Simulation summary

1. TaBiCa₂O₆ [Pmm2, orthorhombic]: r²SCAN+rVV10 me* 2.15 m_0